compound  space group  system  functional  volume [Å³ per atom]
Ca₂TiBiSe₆  R3̄, #148  -  PET-OMat-S (machine-learned potential)  27.8
CdInPS  R3m, #160  -  SCAN  25.3
Zr₂TiMoN₄  P2/m, #10  -1.5% biaxial strain in the (100) plane  r2SCAN  10.8
Sc4CoNi3Ga8  Cm  -  SevenNet-l3i5 (machine-learned potential)  15.7
PbZn₄Se₅  I4̄m2, #119  -  MS0  25.5
TiV₂CrC₄  R3m, #160  +0.75% biaxial strain in the (0001) plane  r2SCAN  9.1
Na₂SiN₂  C2/m, #12  -  PBEsol  15.4
CaIn₂Bi₂  P6₃/mmc, #194  -  MACE-MPA-0 (machine-learned potential)  35.4